First-principles data

Ir2 Mo1 Os1 (space group #10) by DFT-r2SCAN -> bulk modulus 370 GPa
Al4 B4 O14 Sn1 Sr1 (space group #2) by DFT-r2SCAN -> volume 12.3 Å³ per atom
As3 Pt10 Te17 (space group #1) by DFT-r2SCAN -> formation energy -0.40 eV per atom
TiVO4 (space group Pmma), (101) surface by r2SCAN+rVV10 -> work function 5.39 eV
Cs1 Ga1 Hf2 Si9 Te2 Ti4 (space group #115) by r2SCAN+rVV10 -> density 6.16 g/cm³, states at Fermi level 0.191 per eV per atom
Ca4La2Ga5Hf2Si4BO28 (space group C2) by DFT-HSE06 -> volume 12.4 Å³ per atom
V3GaC2 (space group P63/mmc) by DFT-r2SCAN -> bulk modulus 216 GPa
La1 O3 Rh1(201) surface (space group #62) by r2SCAN+rVV10 (remark: about 0.4 eV less on a face of like energy) -> semilocal ionisation energy 3.95 eV, semilocal electron affinity 3.09 eV
Au1 Mo1 N2(10-13) surface (space group #194) by DFT-PBEsol -> work function 5.17 eV
Cs1 In1 Sb1 (space group #12) by r2SCAN+rVV10 -> shear modulus 15 GPa, Young's modulus 36 GPa
TiCoGa5 (space group P4/mmm), (100) surface, no spin by r2SCAN+rVV10 -> surface energy 1.38 J/m²
Ca8Au3Si12 (space group Amm2) by DFT-r2SCAN -> density 4.14 g/cm³, energy above competing phases 23 meV/atom, cohesive energy 4.23 eV/atom, states at Fermi level 0.22 per eV per atom